Simulation summary

Q: What does PBEsol on r²SCAN geometries give for substitutional Ga on the Ta site in amorphous TaC (mean over sites) (remark: not checked against measurements; a learned potential made the glass)?
A: The E_sub with μ_Ga and μ_Ta set to the bulk elements is 2.91 eV.

Q: What does r²SCAN+rVV10 give for the etch step (*Si)(*SiH)2Si• + PF5(g) → (*Si)(*SiH)2SiF + PF4(g) (the dangling bond taking F from PF5) on H-terminated Si(110) (one H per surface Si atom) (1.25 nm² cell)?
A: The change in the slab's outward dipole per simulation cell on going from the unreacted surface to the saddle point is -0.39 e Å, the transition-state Hirshfeld charge of the reacting silicon atom is 0.10 e, the transition-state Hirshfeld charge of the reacting phosphorus atom is 0.50 e, the transition-state Hirshfeld charge of the reacting fluorine atom is -0.11 e and the change in outward dipole moment per cell after the reaction step and removal of any gaseous product, relative to the surface before the step is -0.09 e Å.

Task: estimate the HSE06-D3(BJ)//r²SCAN+rVV10 result for the reaction SiCl2(g) + H* → SiHCl2* (insertion in a surface bond) at a surface Si atom on H-covered 3C-SiC(001) 2×1 surface (1.52 nm² cell) (remark: not checked against measurements).
Answer: activation barrier from the adsorbed state 0.60 eV, E_TS relative to separated reactants -0.06 eV, reverse activation energy 1.85 eV and overall activation energy, largest rise from any state to a later one 0.60 eV

Q: What does RPBE//rev-vdW-DF2 give for SiBrI2(ads) → SiBrI(ads) + I(ads) on tetragonal MoSi2(110) (Mo/Si termination) (remark: further bonds break past the saddle)?
A: The activation energy from the adsorbed reactant is 0.12 eV.

Task: estimate the r²SCAN molecular dynamics result for the recoil ejection of I from the surface of clean Cu(111) + 4.6 I/nm² (kick along the outward normal to the I atom, which has 3 I-Cu bonds to the surface and is outermost, 0.66 nm² cell at 0 K, one trajectory after a recoil of 3.092 eV).
Answer: potential energy gain after 24.76 fs 0.46 eV, potential energy gain after 53.92 fs 1.15 eV, potential energy gain after 88.66 fs 1.77 eV, potential energy gain after 124.53 fs 2.17 eV, potential energy gain after 178.34 fs 2.47 eV and potential energy gain after 250.08 fs 2.56 eV

Q: What does r²SCAN give for an O atom (bonded to 2 In and 2 Zn at 1.98 to 2.53 Å) in indium zinc oxide (amorphous, 5 In per 1 Zn) (defect-free, quenched sample 6) (remark: such values missed their lab check; a learned potential made the glass)?
A: The C_Q (e²qQ/h) of ¹⁷O is 2.42 MHz and the electric-field-gradient (EFG) asymmetry η is 0.72.

Task: estimate the B3LYP-D4/C-PCM result for the aqueous cleavage of the Si-O bond of Si(OH)3-OGa(OH)2(H2O) (a cluster model of a silicate of Ga) by H3PO4 (3 further explicit waters, etchant at 1 mol/L, associative path) (remark: this method missed its lab check; the metal has fewer neighbors than in many solids, so may react far more easily than its film; the metal may hold too few waters; forms with a further bridge, which can be much lower, were left out).
Answer: free energy rise between the two structures that determine the ωB97M-V barrier (25 °C) 77.1 kJ/mol

Task: estimate the r²SCAN+rVV10 result for the etch step (*N)2(*NH)SiH + HF(g) + HF(g) → (*N)2SiHF···*NH2 + HF(g) (HF adding across the Si-N back bond (to *NH), with a second HF as the proton's relay) on β-Si3N4(0001) with 6.0 Si-H and 6.0 NH per nm² (1.50 nm² cell).
Answer: Si-F distance at the transition state (a bond that the reaction forms) 2.29 Å, F-H distance at the transition state (a bond that the reaction forms) 1.05 Å, N-H distance at the transition state (a bond that the reaction forms) 1.04 Å, F-H distance at the TS (shorter of the two bonds cleaved) 1.26 angstrom and F-H distance at the TS (longer of the two bonds cleaved) 1.91 angstrom

Task: estimate the HSE06 result for the carbon–silicon complex (C(N)–Si(B)) in cubic boron nitride (charge +1, spin 1/2, about C3v symmetry, nucleus: B with 3 N at 1.56 to 1.58 Å and 1 C at 1.57 Å, 1.57 Å from the atom with the most spin, mean of 3 alike) (remark: probably depends on the cell's size).
Answer: C_Q(¹¹B) -0.99 MHz, EFG asymmetry (V_xx − V_yy)/V_zz 0.28, atomic spin population (Voronoi partitioning) 0.008 electrons, PAW-sphere s spin population of the atom -0.002 electrons and N_p↑ − N_p↓ in the atom's PAW sphere 0.004 electrons

Q: What does HSE06-D3(BJ)//r²SCAN+rVV10 with a CCSD(T) cluster correction give for the etch step (*Ge)GeH2Cl + HF(g) → *GeH + GeH2ClF(g) (HF breaking the last Ge-Ge back bond) on H-terminated Ge(111) (one H per surface Ge atom) (1.25 nm² cell) (remark: not checked against measurements)?
A: The reactant adsorption energy (negative if bound) is -0.23 eV, the reaction energy from separated reactants to separated products is 0.24 eV, the reaction energy ΔE_r (free reactants to adsorbed products, desorption excluded) is 0.00 eV and the E_des of the gaseous product is 0.24 eV.

Task: estimate the r²SCAN+rVV10 result for an isolated Rh adatom on Pd(100) (remark: this method missed its lab check on barriers; the slab's magnetism may be an artefact).
Answer: adatom migration barrier for hopping in the most favorable direction 1.030 eV and activation barrier for atomic exchange between the adatom and the surface layer 0.788 eV

Task: estimate the transition-state theory on PBEsol result for a single Pb adatom on monolayer MoSe2 (remark: the same calculation in r2SCAN+rVV10 missed its lab check on barriers; the prefactor is assumed, and may be tenfold off; only a scale, as the barrier is under 3 kT).
Answer: rate constant k_hop(250 °C) per path, easiest direction 1.2e+12 s⁻¹ and rate constant k_hop(400 °C) per path, easiest direction 2.5e+12 s⁻¹

Q: What does r²SCAN-D4/SMD//B3LYP-D4 give for the aqueous oxidation of the Si-Si bond of Si(SiH3)(OH)2-SiH3 (a cluster model of silicon) by H2O2 (2 further explicit waters, etchant at 1 mol/L, multistep oxidation) (remark: this method missed its lab check)?
A: The effective activation Gibbs energy at 25 °C (maximum rise above the lowest preceding minimum, reactants included) is 63.8 kJ/mol and the common logarithm of the transition-state theory (TST) rate per bond per second in 1 molar etchant at 25 °C is 1.6.

Task: estimate the rev-vdW-DF2 result for the reaction AlH(iPr-amd)* → Al(iPr-amd)* + H* on Co(0001) (iPr-amd: N,N'-diisopropylacetamidinate) (remark: this method missed its lab check).
Answer: activation energy from the adsorbed reactant 0.28 eV

Task: estimate the binary-encounter-Bethe (BEB) theory on G0W0 levels//ωB97X-D3(BJ) result for gaseous ZnMe(SiCl3) (name: methyl(trichlorosilyl)zinc) (remark: not checked against measurements).
Answer: electron kinetic energy at the ionisation cross-section peak (E_peak) 70 eV

Q: What does r²SCAN give for InGaZnO4 (R3m) containing 3.1×10²¹ cm⁻³ of Pb_Zn defects (25% of Zn sites) (crystal with Ga and Zn in separate layers, periodic array of neutral dopants, at the undoped r2SCAN lattice, site symmetry m, no spin-orbit coupling) (remark: not checked against measurements; the host is distorted throughout the cell; one dopant per cell can't show mixed charge states)?
A: The number of free carriers each dopant contributes to the host bands is 0.00.